GGA-PBEsol gives Zr4GaB [P4/mcc] (at 10 GPa) a volume of 17 Å³/atom.